First-principles data

[r2SCAN] hexagonal LiAgGa [P6₃/mmc, hexagonal]: resistivity at 300 K of a square wire 8 nm wide in r2SCAN, with any correction for spin-orbit coupling = 22.2 μΩ cm, Drude lifetime of the electrons at 300 K in r2SCAN, with any correction for spin-orbit coupling = 7.5 fs, phonon-limited resistivity at 77 K by Ziman's formula in r2SCAN, with any correction for spin-orbit coupling = 2.48 μΩ cm, plasma energy in r2SCAN, with any correction for spin-orbit coupling = 7.34 eV, rise of the phonon-limited resistivity with temperature at 300 K in r2SCAN, with any correction for spin-orbit coupling = 0.351 % per K, ratio of the highest to the lowest resistivity by direction in r2SCAN, with any correction for spin-orbit coupling = 1.17
[r2SCAN] tetragonal SrInAlTe₄ [P4/nbm, tetragonal]: magnetic moment = 0.0 μB/atom
[HSE06] triclinic Ag₁₀Si₄O₁₃ [P-1, triclinic]: theoretical band gap = 1.6 eV
[r2SCAN] Ti₂ZnC MAX phase: magnetic moment = 0.0 μB/atom
[r2SCAN+U] monoclinic Bi₂MgMnO₆ [P2₁/c, monoclinic]: shear modulus = 71 GPa, Young's modulus = 178 GPa
[r2SCANh] orthorhombic Hg₂BeTe₃ [Cmc2₁, orthorhombic]: magnetic moment = 0.0 μB/atom
[G0W0 from r2SCAN] cubic RbW₂O₆ [Fd-3m, cubic], start: r²SCAN: quasiparticle weight Z at the Fermi level by G0W0 from r2SCAN = 0.563, narrowing of the bands at the Fermi level by G0W0 from r2SCAN = 3 %, occupied bandwidth by G0W0 from r2SCAN = 0.46 eV
[r2SCANh] PrGaO3 [Pnma]: volume = 12 Å³/atom
[Boltzmann equation in the hybrid HSE06] BaLu2O4 [Cmcm]: share of the lattice thermal conductivity that is tunnelling between modes at 300 K by the Boltzmann equation in HSE06 = 5.03 %, ratio of the best direction's lattice thermal conductivity to the worst's at 300 K by the Boltzmann equation in HSE06 = 1.65, lattice thermal conductivity in its worst direction at 300 K by the Boltzmann equation in HSE06 = 5.62 W/(m K), mean width of the phonons, as a share of their frequency, in HSE06 at 300 K = 2.5 %, mean lattice thermal conductivity at 300 K by the Boltzmann equation in HSE06 = 6.95 W/(m K)
[r2SCAN] CaCuGa4 [Cmcm], (100) surface: work function = 4.0 eV
[r2SCAN] antiperovskite Ca₃PbO [Pm-3m, cubic]: formation energy = -1.8 eV/atom
[Boltzmann equation in r2SCAN, with Sr's mass set to 40.1] trigonal SrCa₂O₃ [P-3m1, trigonal], temperature: 300, grain: 20, mass of: Sr, mass: 40.1: mean lattice thermal conductivity at 300 K by the Boltzmann equation in r2SCAN, with one element's mass changed = 14.85 W/(m K), lattice thermal conductivity in its best direction at 300 K by the Boltzmann equation in r2SCAN, with one element's mass changed = 16.49 W/(m K), lattice thermal conductivity in its worst direction at 300 K by the Boltzmann equation in r2SCAN, with one element's mass changed = 14.03 W/(m K), ratio of the best direction's lattice thermal conductivity to the worst's at 300 K by the Boltzmann equation in r2SCAN, with one element's mass changed = 1.18, mean lattice thermal conductivity with one isotope of each element at 300 K by the Boltzmann equation in r2SCAN, with one element's mass changed = 15.14 W/(m K), mean width of the phonons, as a share of their frequency, at 300 K by the Boltzmann equation in r2SCAN, with one element's mass changed = 1.84 %